Calculated properties

zinc monoxide (#216), Cu-for-Zn substitution
functional: the study of a defect (r2SCAN, against HSE06's band edges)
defect formation energy at mid-gap under the most favorable growth conditions: 0.83 eV

As4S5 (P21/m), interstitial N
functional: the study of a defect (r2SCAN+rVV10, against HSE06's band edges)
defect formation energy at mid-gap under the most favorable growth conditions: 3.07 eV
interstitial formation energy at mid-gap (elemental reference): 2.04 eV

orthorhombic yttrium(III) fluoride (#62), Cd-for-Y substitution
functional: the study of a defect (r2SCAN, against HSE06's band edges, with one trapped carrier's self-interaction removed)
defect formation energy at mid-gap under the most favorable growth conditions: -1.60 eV

zincblende beryllium monosulfide, Sn-for-Be substitution
functional: the study of a defect (r2SCAN, against HSE06's band edges)
defect formation energy at mid-gap under the most favorable growth conditions: 2.98 eV

ordered Sn0.75Ge0.25O2 (#71), Ni in an interstitial position
functional: the study of a defect (r2SCAN, against HSE06's band edges)
defect formation energy at mid-gap under the most favorable growth conditions: -0.17 eV
interstitial formation energy at mid-gap (elemental reference): -0.28 eV

Pb1 Sn1 Te2 (#123), H in an interstitial position
functional: the study of a defect (r2SCAN+rVV10, against HSE06's band edges)
defect formation energy at mid-gap under the most favorable growth conditions: 1.34 eV

K2 Mo6 O24 Sr1 Th2 (#2), As-for-Mo substitution
functional: the study of a defect (r2SCAN, against HSE06's band edges)
defect formation energy at mid-gap under the most favorable growth conditions: 1.67 eV

vysotskite (palladium monosulfide) (#84), In-for-Pd substitution
functional: the study of a defect (r2SCAN, against HSE06's band edges)
defect formation energy at mid-gap under the most favorable growth conditions: -0.23 eV

Mg2 O4 Zr1 (#12), Ag in an interstitial position
functional: the study of a defect (r2SCAN, against HSE06's band edges)
defect formation energy at mid-gap under the most favorable growth conditions: 1.50 eV
interstitial formation energy at mid-gap (elemental reference): 1.50 eV

tausonite (strontium titanium trioxide), Po-for-Ti substitution
functional: the study of a defect (r2SCAN, against HSE06's band edges)
defect formation energy at mid-gap under the most favorable growth conditions: 1.42 eV

CaO3 (Aea2), N on O's site
functional: the study of a defect (r2SCAN, against HSE06's band edges)
defect formation energy at mid-gap under the most favorable growth conditions: 1.03 eV
E_form (lowest-energy defect site, midgap E_F, growth conditions favouring the defect): 1.03 eV

Ag2 Cd1 S2 Se2 Sn1 (#5), Zn in an interstitial position
functional: the study of a defect (r2SCAN+rVV10, against HSE06's band edges)
defect formation energy at mid-gap under the most favorable growth conditions: 1.72 eV
interstitial formation energy at mid-gap (elemental reference): 0.09 eV

Ag1 Al1 Mg2 Te4 (#121), Zn-for-Al substitution
functional: the study of a defect (r2SCAN+rVV10, against HSE06's band edges)
defect formation energy at mid-gap under the most favorable growth conditions: 0.11 eV

ordered Mg0.5Hg0.5SiP2 (#82), O in an interstitial position
functional: the study of a defect (r2SCAN, against HSE06's band edges)
defect formation energy at mid-gap under the most favorable growth conditions: 2.18 eV
interstitial formation energy at mid-gap (elemental reference): -2.29 eV

Cu2HgGeTeS3 (Cm), Nb on Cu's site
functional: the study of a defect (r2SCAN, against HSE06's band edges)
defect formation energy at mid-gap under the most favorable growth conditions: 2.51 eV

Sr6CaSn(BO3)6 (R-3), interstitial Zn
functional: the study of a defect (r2SCAN, against HSE06's band edges)
defect formation energy at mid-gap under the most favorable growth conditions: 2.61 eV
interstitial formation energy at mid-gap (elemental reference): 2.37 eV